Q: What does r2SCAN give for the barium nickel tin germanide BaNiSn$_2$Ge (I4mm)?
A: The quadrupole coupling size (Ge) is 28.1 MHz and the highest NQR line (Ge) is 4.68 MHz.

Q: What does r2SCAN give for W2Mn4Al3C3 (C2/c)?
A: The states at Fermi level with spin-orbit coupling is 0.34 per eV per atom and the cohesive energy with spin-orbit coupling is 5.26 eV/atom.